bare Mo(110), Ta atom (bonded to 5 Cl, and to 2 Mo of the surface) of intact adsorbed TaCl5, coverage 0.89 per nm² by r2SCAN+rVV10 (remark: at best metastable, as a reacted form is lower) → shortest Ta-Cl bond distance 2.39 angstrom, largest bonded Ta–Cl distance 2.53 angstrom, Ta(adsorbate)-Mo(surface) bond distance 2.68 angstrom, Δz above the uppermost heavy atom of the adsorbate-free surface 2.3 angstrom